Simulation summary

[r²SCAN] Ru2FeTa3 (No. 65): shortest Ta–Fe bond length = 2.65 Å, shortest Ta–Ru bond length = 2.71 Å
[r²SCAN] potassium hexafluoroaurate(V) (No. 166): shortest Au–F bond length = 1.91 Å, shortest K–F bond length = 2.86 Å
[r²SCAN] BaMgZn2 (Pnma): Zn–Zn nearest-neighbor distance = 2.49 Å, shortest Mg–Zn bond length = 2.85 Å, shortest Ba–Zn bond length = 3.48 Å
[r²SCAN] Au6Pd2Zr (No. 12): shortest Zr–Pd bond length = 2.83 Å, shortest Pd–Au bond length = 2.84 Å, Au–Au nearest-neighbor distance = 2.85 Å
[r²SCAN] Ga2RhNiCo2Mn2 (No. 115): shortest Mn–Co bond length = 2.49 Å, shortest Mn–Ni bond length = 2.49 Å, shortest Co–Ga bond length = 2.50 Å, shortest Rh–Ga bond length = 2.54 Å
[r²SCAN] Rh2RuLa4 (No. 12): shortest La–Ru bond length = 2.83 Å, shortest La–Rh bond length = 2.87 Å
[r²SCAN] Ru12Ca2P7 (No. 174): shortest Ru–P bond length = 2.21 Å, shortest Ca–P bond length = 2.93 Å
[r²SCAN] MgCaBa3 (No. 221): shortest Ba–Mg bond length = 3.88 Å, shortest Ba–Ca bond length = 4.11 Å, Ba–Ba nearest-neighbor distance = 4.20 Å
[r2SCAN+rVV10] In2Tl3I5 (No. 12): shortest In–I bond length = 3.44 Å, shortest Tl–I bond length = 3.47 Å
[r²SCAN] PtTiZr (No. 74): shortest Ti–Pt bond length = 2.65 Å, shortest Zr–Ti bond length = 3.08 Å
[r²SCAN] PaCe2O6 (No. 164): shortest Pa–O bond length = 2.17 Å, shortest Ce–O bond length = 2.36 Å
[r²SCAN] ZrPdAgIn (F-43m): shortest Pd–In bond length = 2.88 Å, shortest Zr–Ag bond length = 2.88 Å, shortest Zr–Pd bond length = 2.88 Å
[r²SCAN] SnAuTi4C2 (No. 187): shortest Ti–C bond length = 2.13 Å, shortest Ti–Au bond length = 2.86 Å, shortest Ti–Sn bond length = 2.95 Å
[r2SCAN+rVV10] IrCdCsBr6 (No. 149): shortest Ir–Br bond length = 2.49 Å, shortest Cd–Br bond length = 2.76 Å, shortest Cs–Br bond length = 3.56 Å
[r²SCAN] AgPd12Ti3 (No. 123): shortest Ti–Pd bond length = 2.65 Å, Pd–Pd nearest-neighbor distance = 2.74 Å, shortest Pd–Ag bond length = 2.76 Å
[r²SCAN] Al3Pd4Ba2 (No. 64): shortest Pd–Al bond length = 2.54 Å, shortest Ba–Pd bond length = 3.03 Å
[r2SCAN+rVV10] C10H4Cl4O2 (No. 88): shortest H–O bond length = 0.99 Å, shortest C–H bond length = 1.07 Å, C–C nearest-neighbor distance = 1.20 Å, shortest C–O bond length = 1.42 Å, shortest C–Cl bond length = 1.71 Å
[r2SCAN+U] MoCrAlO6 (No. 102): shortest Al–O bond length = 1.88 Å, shortest Mo–O bond length = 1.89 Å, shortest Cr–O bond length = 1.95 Å
[r²SCAN] Pb2AgCsF8 (No. 10): shortest Ag–F bond length = 2.05 Å, shortest Pb–F bond length = 2.28 Å, shortest Cs–F bond length = 3.08 Å
[r²SCAN] In3PtPd2Y3 (No. 189): shortest Pt–In bond length = 2.78 Å, shortest Pd–In bond length = 2.87 Å, shortest Y–Pd bond length = 3.03 Å
[r2SCAN+rVV10] AgPSe4 (No. 2): shortest P–Se bond length = 2.20 Å, shortest Ag–Se bond length = 2.51 Å
[r²SCAN] Ni3PtSi4 (Pmm2): shortest Ni–Si bond length = 2.33 Å, shortest Pt–Si bond length = 2.37 Å
[r2SCAN+U+rVV10] CoNpI6 (C2/m): shortest Co–I bond length = 2.83 Å, shortest Np–I bond length = 2.97 Å
[r²SCAN] Cr9Ru4 (R-3m): Cr–Cr nearest-neighbor distance = 2.30 Å, Ru–Ru nearest-neighbor distance = 2.39 Å, shortest Cr–Ru bond length = 2.60 Å